First-principles data

We ran HSE06 on r2SCAN geometries on a Zn atom (bonded to 3 O and 1 H; to 4 O without the defect; 1.75 Å from the defect) at interstitial H (charge -1; as H on metal; nearest metals Zn at 1.7 Å, Zn at 1.8 Å, Zn at 2.9 Å, In at 3.0 Å and Ga at 3.6 Å) in amorphous InGaZnO4 of low density (5.24 g/cm³) (remark: such values missed their lab check; a learned potential made the glass; usually not the lowest form at this charge; includes a lasting rearrangement of the glass) and found that its QCC C_Q for Zn-67 is 21.4 MHz.
We ran HSE06 on r2SCAN geometries on a Zn atom (bonded to 4 O at 1.93 to 2.07 Å) in amorphous Ga-Zn-O with Ga:Zn = 1:5 (defect-free, quenched sample 1) (remark: such values missed their lab check; a learned potential made the glass) and found that its QCC C_Q for Zn-67 is 13.6 MHz.
When a Zn atom (bonded to 4 O; 3.11 Å from the defect) at an O vacancy holding one H (charge -1; as H on metal; the missing O was bonded to 2 Ga and 1 Zn; nearest metals Zn at 1.2 Å, Ga at 1.8 Å, Ga at 2.2 Å, Zn at 3.1 Å and Zn at 3.6 Å) in amorphous InGaZnO_x (In/Ga/Zn molar ratio 1/3/2) is calculated with r²SCAN (remark: such values missed their lab check; a learned potential made the glass; metals trap two of the electrons, and in HSE06 such forms are almost never as stable as charge +1; includes a lasting rearrangement of the glass), the QCC C_Q for Zn-67 is 27.8 MHz and the EFG asymmetry parameter η is 0.86.
We ran LAK on r2SCAN geometries on a Zn atom (bonded to 3 O; to 4 O without the defect; 1.81 Å from the defect) at an O vacancy (charge 0; the missing O was bonded to 1 In and 3 Zn; nearest metals Zn at 1.6 Å, Zn at 1.8 Å, In at 1.9 Å, Zn at 3.1 Å and Zn at 3.2 Å) in amorphous In-Zn oxide (In:Zn = 1:3) (remark: such values missed their lab check; a learned potential made the glass; it may ionize in a larger cell) and found that its QCC C_Q for Zn-67 is -18.2 MHz.